r2SCAN+rVV10 gives the (100) surface of antipolar orthorhombic (Pbca) ZrO2 (long axis a, bare, lowest termination found) (remark: not checked against measurements) a surface energy of 2.00 J/m².
r2SCAN+rVV10 gives the (100) face of HfO2 in the monoclinic P21/c phase (bare, lowest termination found) (remark: not checked against measurements) a surface energy of 2.20 J/m².
r2SCAN+rVV10 predicts that the (-111) face of Hf0.5Zr0.5O2 in the monoclinic P21/c phase (with water at a chemical potential of -1.5 eV from a free molecule's energy at 0 K, lowest termination found) (remark: this method missed its lab check) has a surface energy of 1.37 J/m².